bare W(110), reaction Hf(NMe2)4 → C8H23HfN4* + H* (by C-H scission; Hf(NMe2)4 = tetrakis(dimethylamido)hafnium) at a full inhibitor layer of benzaldehyde (bound by benzaldehyde → C7H5O* + ½ H2; 2.0 per nm²), less one molecule per cell,, 1.48 nm² cell, gas at 10 Pa by transition-state theory on rev-vdW-DF2//r2SCAN+rVV10 (remark: not checked against measurements; with estimated vibrations) → Arrhenius activation energy of the reaction from the adsorbed state at 250 °C 0.69 eV, log10(k/s⁻¹) from the adsorbed state at 250 °C 6.5, log10 of the backward rate constant (s⁻¹) at 250 °C -0.3, log10 of the reaction probability at 250 °C 0.0
a-HfO₂ slab with 6.7 surface OH per nm², reaction O-H* + HfCp(NMe2)3 → O-Hf(C5H5)(NMe2)2* + HNMe2 (HfCp(NMe2)3 = (cyclopentadienyl)tris(dimethylamido)hafnium) at a full inhibitor layer of ethanol (bound by EtOH + OH* → C2H5O* + H2O; 5.9 per nm²), A = 1.19 nm², P = 10 Pa by transition-state theory on r2SCAN+rVV10 (remark: not checked against measurements; a surface atom is drawn up, over an unknown barrier; an unconfirmed saddle; one patch of a glass that a learned potential made; with estimated vibrations) → Arrhenius activation energy of the reaction from the adsorbed state at 250 °C 2.38 eV, log10 A (s⁻¹), reaction from the adsorbed state, 250 °C 8.1, log10(k/s⁻¹) from the adsorbed state at 250 °C -14.8, log10 of the backward rate constant (s⁻¹) at 250 °C 9.3, log10 of the reaction probability at 250 °C -27.5
a-Al₂O₃ slab with 7.2 surface OH per nm², reaction O-H* + MoCl5 → O-MoCl4* + HCl at a full inhibitor layer of butanoic acid (bound by nPrCOOH + OH* → C4H7O2* + H2O; 4.5 per nm²), less one molecule per cell,, A = 1.11 nm², P = 10 Pa by transition-state theory on r2SCAN+rVV10 (remark: not checked against measurements; an unconfirmed saddle; one patch of a glass that a learned potential made; the reference layer relaxed to a lower form; the slab has a lower form; with estimated vibrations) → Arrhenius activation energy of the reaction from the adsorbed state at 400 °C 1.93 eV, log10 A (s⁻¹), reaction from the adsorbed state, 400 °C 13.2, log10(k/s⁻¹) from the adsorbed state at 400 °C -1.2, log10 of the reaction probability at 400 °C -7.5
NH₂/NH-terminated amorphous Si₃N₄ (4.3 NH₂/nm², 4.3 NH/nm²), reaction N-H* + Ru(EtCp)2 → N-Ru(EtCp)* + EtCpH (Ru(EtCp)2 = bis(ethylcyclopentadienyl)ruthenium) at a full inhibitor layer of butylamine (bound by BuNH2 → C4H11N*; 1.7 per nm²), A = 1.16 nm², P = 10 Pa by transition-state theory on HSE06-D3(BJ)//r2SCAN+rVV10 (remark: not checked against measurements; an unconfirmed saddle; its edge-sharing tetrahedra may be unusually reactive; one patch of a glass that a learned potential made; the slab has a lower form; with estimated vibrations) → Arrhenius activation energy of the reaction from the adsorbed state at 250 °C 2.64 eV, log10(k/s⁻¹) from the adsorbed state at 250 °C -12.5, log10 of the backward rate constant (s⁻¹) at 250 °C 9.0, log10 of the reaction probability at 250 °C -21.2
amorphous SiO2 with 4.1 OH per nm², reaction O-H* + Ru(EtCp)2 → O-Ru(EtCp)* + EtCpH (Ru(EtCp)2 = bis(ethylcyclopentadienyl)ruthenium) at a full inhibitor layer of methanesulfonic acid (bound by MeSO3H + OH* → CH3SO3* + H2O; 3.4 per nm²), 1.45 nm² cell, gas at 10 Pa by transition-state theory on HSE06-D3(BJ)//r2SCAN+rVV10 (remark: not checked against measurements; a spectator ligand has slipped on or left its metal; one patch of a glass that a learned potential made; the slab has a lower form; with estimated vibrations) → Arrhenius activation energy of the reaction from the adsorbed state at 250 °C 4.00 eV, log10(k/s⁻¹) from the adsorbed state at 250 °C -27.5, log10 of the reaction probability at 250 °C -39.1
bare Mo(110) surface, reaction MoO2Br2 → MoOBr2* + O* at a full inhibitor layer of acetylacetone (enol) (bound by Hacac → C5H7O2* + ½ H2; 3.3 per nm²), A = 1.54 nm², P = 10 Pa by transition-state theory on r2SCAN+rVV10 (remark: not checked against measurements; from a constrained structure, not a true saddle; the adsorbed precursor is ionized, so this holds only at about one per cell; the top may be a constrained point on the way into the layer; with estimated vibrations) → Arrhenius activation energy of the reaction from the adsorbed state at 400 °C 0.50 eV, log10 A (s⁻¹), reaction from the adsorbed state, 400 °C 12.4, log10(k/s⁻¹) from the adsorbed state at 400 °C 8.6, log10 of the forward turnover frequency in s⁻¹ at 400 °C, neglecting the reverse reaction 1.0
amorphous TiO2 with 4.1 OH per nm², reaction O-H* + HfCpCl3 → O-Hf(C5H5)Cl2* + HCl (HfCpCl3 = trichloro(cyclopentadienyl)hafnium), 1.46 nm² cell, gas at 10 Pa by transition-state theory on ωB97M-V//r2SCAN+rVV10 (remark: r2SCAN+rVV10 missed its lab check on sticking probabilities; one patch of a glass that a learned potential made; with estimated vibrations) → Arrhenius activation energy of the reaction from the adsorbed state at 250 °C 0.66 eV, log10(k/s⁻¹) from the adsorbed state at 250 °C 6.6, log10 of the backward rate constant (s⁻¹) at 250 °C 10.2, log10 of the reaction probability at 250 °C 0.0
a-InGaZnO₄ slab with 6.9 surface OH per nm², reaction O-H* + Hf(NMe2)4 → O-Hf(NMe2)3* + HNMe2 (Hf(NMe2)4 = tetrakis(dimethylamido)hafnium) at a full inhibitor layer of (dimethylamino)trimethylsilane (bound by SiMe3(NMe2) + H* → SiC3H9* + C2H7N; 3.4 per nm²), A = 1.16 nm², P = 10 Pa by transition-state theory on rev-vdW-DF2//r2SCAN+rVV10 (remark: not checked against measurements; a surface atom is drawn up, over an unknown barrier; an unconfirmed saddle; one patch of a glass that a learned potential made; the slab has a lower form; with estimated vibrations) → Arrhenius activation energy of the reaction from the adsorbed state at 250 °C 2.61 eV, log10(k/s⁻¹) from the adsorbed state at 250 °C -15.6, log10 of the backward rate constant (s⁻¹) at 250 °C 4.6, log10 of the reaction probability at 250 °C -30.4
bare Ru(0001) surface, reaction Hf(OtBu)4 → C16H35HfO4* + H* (by C-H scission; Hf(OtBu)4 = tetrakis(tert-butoxo)hafnium) at a full inhibitor layer of ethanol (bound by EtOH → C2H5O* + ½ H2; 5.7 per nm²), A = 1.57 nm², P = 10 Pa by transition-state theory on r2SCAN+rVV10 (remark: not checked against measurements; the inhibitors move aside, over an unknown barrier; with estimated vibrations) → Arrhenius activation energy of the reaction from the adsorbed state at 250 °C 1.56 eV, log10 A (s⁻¹), reaction from the adsorbed state, 250 °C 11.4, log10(k/s⁻¹) from the adsorbed state at 250 °C -3.6, log10 of the backward rate constant (s⁻¹) at 250 °C 9.9, log10 of the reaction probability at 250 °C -17.1
bare Cu(111) surface, reaction RuO4 → RuO3* + O* at a full inhibitor layer of 1-hexyne (bound by BuCCH → C6H9* + ½ H2; 6.1 per nm²), A = 1.48 nm², P = 10 Pa by transition-state theory on rev-vdW-DF2//r2SCAN+rVV10 (remark: not checked against measurements; each molecule is taken to wait as the bound ion; from a constrained structure, not a true saddle; the adsorbed precursor is ionized, so this holds only at about one per cell; the inhibitors move aside, over an unknown barrier; the rate leaves out the wait in a deeper state, so may be far too fast; the top may be a constrained point on the way into the layer; with estimated vibrations) → Arrhenius activation energy of the reaction from the adsorbed state at 250 °C 1.50 eV, log10(k/s⁻¹) from the adsorbed state at 250 °C -2.4
OH/H-terminated Si(100)-(2×1) (one of each per dimer, all OH on the same side of the dimer row), reaction O-H* + MoO2Cl2 → O-MoO2Cl* + HCl, A = 1.18 nm², P = 10 Pa by transition-state theory on r2SCAN+rVV10 (remark: this method missed its lab check on sticking probabilities) → Arrhenius activation energy of the reaction from the adsorbed state at 250 °C 0.57 eV, log10 A (s⁻¹), reaction from the adsorbed state, 250 °C 12.9, log10(k/s⁻¹) from the adsorbed state at 250 °C 7.3, log10 of the backward rate constant (s⁻¹) at 250 °C 10.9, log10 of the reaction probability at 250 °C -2.6
a-Ta₂O₅ slab with 4.7 surface OH per nm², reaction C4H10O3P* + H2 → BuPO3H2 + H* at a full inhibitor layer of butylphosphonic acid (bound by BuPO3H2 + OH* → PC4H10O3* + H2O; 4.7 per nm²), A = 1.27 nm², P = 10 Pa by transition-state theory on optB88-vdW//r2SCAN+rVV10 (remark: r2SCAN+rVV10 missed its lab check on layers' densities and losses; one patch of a glass that a learned potential made; the reference surface relaxed to a lower form; the slab has a lower form) → Arrhenius activation energy of the reaction from the adsorbed state at 250 °C 0.90 eV, log10(k/s⁻¹) from the adsorbed state at 250 °C 2.7, activation energy from the local Arrhenius slope for gaseous product desorption at 250 °C 2.09 eV, lg(k_des/s⁻¹) for gaseous product desorption, T = 250 °C 1.2, log10 of the reaction probability at 250 °C -21.7